Computed values

We ran DFT-r2SCAN on monoclinic SrMnN2 (space group P2_1/c, monoclinic) and found that its absolute value of the nuclear quadrupole coupling constant of manganese is 29.0 MHz and its highest NQR transition frequency for Mn is 7.89 MHz.
We ran DFT-r2SCAN on tetragonal TaFe2Ir (space group P4/mmm, tetragonal) and found that its V/N is 14 Å³ per atom.
When tetragonal CdMnAl4Se8 (space group P-4, tetragonal) is calculated with r2SCAN+rVV10, the ⟨q_Bader⟩(Cd) is 0.80 e, the ⟨q_Bader⟩(Mn) is 1.14 e, the ⟨q_Bader⟩(Al) is 2.22 e and the ⟨q_Bader⟩(Se) is -1.36 e.
We ran r2SCAN+rVV10 on Tl9ThTe6 (space group I4/m) and found that its n(Te 5s) per atom summed over filled states is 1.7, its tellurium 5s band centre (filled states only, Fermi level at zero) is -11.64 eV, its n(Te 5p) per atom summed over filled states is 4.3 and its tellurium 5p band centre (filled states only, Fermi level at zero) is -2.99 eV.
When hexagonal Ag2Ga6Al (space group P-6m2, hexagonal) is calculated with DFT-r2SCAN, the ωp is 9.12 eV, the root mean square (RMS) electron velocity on the Fermi surface is 12.4 ×10⁵ m/s, the ρλ is 8.02 ×10⁻¹⁶ Ω m², the minimum plasma energy ħω_p is 9.11 eV, the largest principal plasma frequency is 9.13 eV and the resistivity scaling figure of merit ρλ for the best axis is 7.53 ×10⁻¹⁶ Ω m².
We ran DFT-r2SCAN on BaMg2AgAu (space group I4mm) and found that its visible transmittance T_vis at a film thickness of 10 nm is 35 %, its width of the hyperbolic frequency range is 0.00 eV and its average interband dielectric loss factor ε″ over the 800–2500 nm band is 44.
We ran r2SCAN+rVV10 on triclinic C11H17Br2InN4OS (space group P-1, triclinic) and found that its Bader volume averaged over N sites is 12.2 Å3, its Bader volume averaged over H sites is 6.2 Å3, its Bader volume averaged over In sites is 14.3 Å3, its Bader volume averaged over C sites is 9.5 Å3, its Bader volume averaged over O sites is 14.0 Å3 and its Bader volume averaged over S sites is 28.7 Å3.
We ran r2SCAN+rVV10 on monoclinic SrThI6 (space group C2/c, monoclinic) and found that its V/N is 47 Å³ per atom.
When orthorhombic FeNi5 (space group Cmmm, orthorhombic) is calculated with DFT-r2SCAN, the unscreened intraband plasma energy is 6.56 eV, the unscreened plasma energy (minimum over polarisation directions) is 6.39 eV, the ħω of the lowest plasmon is 11.57 eV, the plasmonic FOM (−Re ε/Im ε) at 633 nm is 0.40, the solar absorptance at zero transmittance is 30 % and the visible transmittance T_vis at a film thickness of 10 nm is 16 %.
When monoclinic CoTa2S6 (space group C2/m, monoclinic) is calculated with r2SCAN+rVV10, the magnitude of the Co spin magnetic moment with spin-orbit coupling is 1.00 μ_B.
When trigonal Sc3CuGa2 (space group P-3m1, trigonal) is calculated with DFT-r2SCAN, the ⟨q_Bader⟩(Sc) is 1.44 e, the ⟨q_Bader⟩(Cu) is -1.25 e and the ⟨q_Bader⟩(Ga) is -1.54 e.
We ran r2SCAN+rVV10 shifted to the HSE06 gap on monoclinic C20H30Se (space group C2, monoclinic) and found that its principal refractive index at 589 nm (axis inclined 26° to c) is 1.66, its index of refraction at 589 nm along a principal axis tilted 45° from a is 1.69 and its index of refraction along b at a wavelength of 589 nm is 1.81.